formula; symmetry; theory; E_f [eV atom⁻¹]
rhombohedral Sr₃Cr₂O₈; R3̄m, No. 166; PBE+U; -2.63